Simulation summary

r2SCAN on r2SCAN+rVV10 geometries run on antipolar o-HfO₂ (201) film (Pbca, freestanding, 8 cation layers thick), indexed with a = 10.0 Å, b = 5.2 Å, c = 5.0 Å, coverage of 6 H₂O per 74 Å² on each surface (remark: the same calculation in r2SCAN+rVV10 missed its lab check) finished: specific surface energy (mean of both faces, relative to the crystal and free H2O at 0 K) = -0.13 J m-2, binding energy per adsorbed H₂O relative to the pristine film (negative for favorable binding) = -1.432 eV
ωB97M-V without VV10//ωB97X-D3(BJ) run on gaseous AsMe2(SiMe3), name: dimethyl(trimethylsilyl)arsine (remark: not checked against measurements) finished: rotationally averaged electronic polarisability in the static limit = 18.6 Å³
ωB97X-D3(BJ) run on precursor complex for the gas-phase MoO₂Cl₂ + GeH₂ → MoO₂(GeH₂Cl)Cl insertion, multiplicity = 1 finished: Mo–Cl distance (bond broken in the reaction) = 2.30 Å, Mo-Cl Mayer bond order (bond broken by the reaction) = 1.02, Mo–Ge separation for the bond created by the reaction = 2.75 Å, Mo-Ge Mayer bond order (bond formed by the reaction) = 0.42, Ge–Cl separation for the bond created by the reaction = 3.81 Å, Ge-Cl Mayer bond order (bond formed by the reaction) = 0.00
ωB97M-V/SMD//B3LYP-D4 run on aqueous-phase HCl attack cleaving the Mo–N linkage of the MoO₂(OH)-NHMoO₂OH cluster representing an oxidized molybdenum nitride surface, 3 extra explicit H2O, [preassociated etchant] = 1 M, via initial coordination of the entering group to the metal (remark: this method missed its lab check; includes the metal's uptake of water; the metal may hold too few waters; forms with a further bridge, which can be much lower, were left out) finished: G(reactant complex) − G(separated reactants) at 25 °C = -34.9 kJ mol⁻¹, Gibbs free energy of the first transition state (Mo-Cl bond formation) relative to the separated reactants at 25 °C = -11.0 kJ mol⁻¹, free energy at 25 °C of the intermediate with the bond unbroken and a new non-aqua ligand on the metal centre, relative to the isolated reactants = -30.8 kJ mol⁻¹, Gibbs free energy of TS2 (Mo–N bond cleavage with H transfer) relative to the separated reactants at 25 °C = -7.9 kJ mol⁻¹, G_rel of the product complex (25 °C, reference: infinitely separated reactants) = -90.0 kJ mol⁻¹
PBEsol run on alpha-cristobalite SiO₂ (101) surface carrying 4.9 × 10¹⁴ single silanols/cm², band of the O-H stretch of weakly hydrogen-bonded OH bonded to Si (one mode per cell) at the reacting site before the step O-Hf(C5H5)(OH)2* + H2O → O-Hf(OH)3* + CpH (earlier: HfCp(NMe2)3 binds at O-H and loses NMe2 as HNMe2, then H2O replaces the grafted group's NMe2 with OH, releasing HNMe2 (twice)), slab model with a cell area of 1.6 nm² finished: average length of the bonds undergoing the stretching vibration = 0.986 Å
r2SCAN run on ZnO:Br (P6₃mc) with [Br] = 5.9×10²⁰ cm⁻³ (1.39% of O sites), periodic dopants in charge state q = 0, undoped lattice parameters from r2SCAN, w/o SOC (remark: not checked against measurements) finished: E_F relative to the CB edge (undoped host, rigid bands, equal number of added electrons) = 0.869 eV, Fermi-level DOS of the undoped crystal in the rigid-band approximation (RBA) at the same electron density n = 1.4e+21 per eV per cm³
PBEsol on r2SCAN+rVV10 geometries run on a free-standing (-111) film of 6 cation layers cut from monoclinic (P21/c) ZrO2, with 2 H2O taken up on each face, doped with 1 La for Zr and 1 interstitial H per 44 Å² cell, dopants in the second cation layer (remark: the same calculation in r2SCAN+rVV10 missed its lab check) finished: seg. energy w.r.t. mid-film (negative means favorable) = -0.157 eV per La
r2SCAN run on ordered Hf₀.₅Zr₀.₅O₂ (space group Pc, No. 7), gallium–titanium defect pair (Ga_Hf–Ti_Hf), ordered phase of the alloy, minimum-energy defect configuration at each q (remark: the pair may not be bound; the supercell may bias an open shell's anisotropy; not checked against measurements) finished: min eig(P_ij), elastic dipole tensor, q = -3, E_F − E_VBM = 0 (positive for expansion) = 0.9 eV, middle of the three eigenvalues of the elastic dipole P, charge state q = -3, Fermi level pinned at the VBM, P > 0 for expansion = 6.3 eV, P_1 in the -3 charge state for E_F = E_v (elastic dipole principal values ordered P_1 ≥ P_2 ≥ P_3, positive for dilatation of the crystal) = 11.5 eV